First-principles data

Task: estimate the DFT (r2SCAN) result for Cu1 Ti2 Zn3 (R-3m, #166).
Answer: net magnetic moment 0.44 μB per atom

Task: estimate the DFT (PBEsol) result for Ni2MnFe (Pmma) (2 + 2 superlattice) (remark: not the ground state).
Answer: net magnetic moment 1.17 μB per atom

Task: estimate the DFT (r2SCAN) result for Er1 K1 O2 (R-3m, #166).
Answer: net magnetic moment 0.75 μB per atom

Task: estimate the HSE12 result for Co1 Fe3 Ni1 Pd1 (Pm, #6).
Answer: calculated band gap 0.00 eV

Task: estimate the PET-MAD-S 1.6 (machine-learned potential) result for C3 Nb2 W2 (C2/m, #12).
Answer: formation energy -0.37 eV per atom

Task: estimate the hybrid DFT (HSE06) result for Co1 Ni2 Pd1 (R-3m, #166) (remark: doubtful: the cell isn't fully relaxed).
Answer: density of states within about 0.4 eV of the Fermi level 0.471 states/eV per atom, spin polarisation near the Fermi level -47.47 % and largest spin moment on one atom 1.983 μB

Q: What does hybrid DFT (HSE06) give for Ti2CrWMn2 (P4mm) (1 + 1 superlattice)?
A: The density of states within about 0.4 eV of the Fermi level is 0.428 states/eV per atom, the shear modulus (Hill average) is 126.7 GPa, the Young's modulus (Hill average) is 321.1 GPa, the Poisson's ratio (Hill average) is 0.267, the longitudinal speed of sound in a polycrystal is 6.565 km/s and the transverse speed of sound in a polycrystal is 3.700 km/s.

Q: What does DFT (PBEsol) give for Fe1 Mo1 Pt2 (P4/mmm, #123)?
A: The net magnetic moment is 0.82 μB per atom.

Q: What does DFT (r2SCAN) give for Hf1 O1 Ti1 (P2/m, #10) ((1+1) SL)?
A: The calculated band gap is 0.00 eV.

Q: What does PET-OMat-S (machine-learned potential) give for Co1 Ta2 (I4/mcm, #140)?
A: The formation energy is -0.24 eV per atom.

Task: estimate the BEEF-vdW result for 1T-PtSe2 (remark: doubtful: it relaxed to a cell whose proportions differ from the given one's by over 8%).
Answer: elastic constant C44 6.45 GPa and Poisson's ratio (Hill average) 0.217

Task: estimate the DFT (r2SCAN) result for Zn2CrWN4 (P3m1) (1 + 1 superlattice).
Answer: volume 10.0 Å³ per atom

Task: estimate the DFT-LDA result for Ag1 Ti4 (I4/mmm, #139) (remark: doubtful: it includes the strain energy of another functional's geometry).
Answer: formation energy 0.01 eV per atom

Q: What does PBEsol+SOC give for Co2 Pd1 Pt1 Si2 (P-4m2, #115)?
A: The density of states within about 0.4 eV of the Fermi level is 0.651 states/eV per atom.

Q: What does DFT (r2SCAN) give for MoWN2 (P-6m2) (1 + 1 superlattice)?
A: The volume is 10.2 Å³ per atom.

Task: estimate the WC result for CrB-type YGe.
Answer: density of states within about 0.4 eV of the Fermi level 0.523 states/eV per atom